At the PBEsol level, Cu2 O7 P1 V1 (Cm) shows a W (frontier d band) of 0.97 eV, a dominant hopping parameter t for the frontier d bands of 0.138 eV, a dimensionality of the strong-hopping network of 2 and a frontier d-level spread of 0.00 eV.

At the PBEsol level, K2CuF4 (Cmce) shows a W (frontier d band) of 0.49 eV, a dominant hopping parameter t for the frontier d bands of 0.071 eV, a dimensionality of the strong-hopping network of 1 and a frontier d-level spread of 0.00 eV.

At the r2SCAN level, K2AgF4 (P21/c) (bands: r2scan) shows a W (frontier d band) of 0.52 eV, a dominant hopping parameter t for the frontier d bands of 0.084 eV, a dimensionality of the strong-hopping network of 1 and a frontier d-level spread of 0.00 eV.

At the PBEsol level, Br1 Cl1 Cu1 (Cm) shows a W (frontier d band) of 0.95 eV, a dominant hopping parameter t for the frontier d bands of 0.129 eV, a dimensionality of the strong-hopping network of 2 and a frontier d-level spread of 0.00 eV.